With SevenNet-0 (machine-learned potential), we obtain for cesium silver bromide (CsAg2Br3) [Cmcm, No. 63] a formation energy from the elements of -0.96 eV per atom.